First-principles data

DFT-r2SCAN predicts that Ba₂SrTi₃O₉ (space group Amm2) (-0.75% uniaxial strain along [100]) has a d_max from Sr to its first coordination shell of 2.983 Å and an average strain perpendicular to the loading direction of 0.295 %.